Simulation summary

DFT (PBEsol) run on Sr2CuCrO3S (Pmmn), moments aligned ↑↑↓↓ finished: mean distance to the nearest neighbour = 2.170 Å
DFT (r2SCAN) run on C4H10Cl2N10Zn (C2/c) (remark: doubtful) finished: hole mass (harmonic mean over directions) = 7.938 m_e